First-principles data

crystal & system & theory & remark & adsorption energy (negative if bound) [eV] \\
\hline
InMe3 adsorbed on Si(100)-(2×1), with one H on each dimer atom & non-dissociative adsorption, θ = 0.85 nm⁻² & ωB97M-V//r2SCAN+rVV10 & not checked against measurements; at best metastable, as a reacted form is lower in r2SCAN+rVV10 & -0.56 \\